Computed values

Q: What does HISS give for an As dangling bond (backed by one Al, one Ga and one In) with added H near the interface of Al2O3 on As-terminated In0.5Ga0.5As(001) (in In0.5Ga0.5As, 0.8 Å from the lower As-terminated In0.5Ga0.5As(001)/Al2O3 interface (no. 2)) (remark: one site in one model; shallow levels aren't counted; a lower structure may be missing)?
A: The stable charge across the gap of In0.5Ga0.5As is 0.00 e.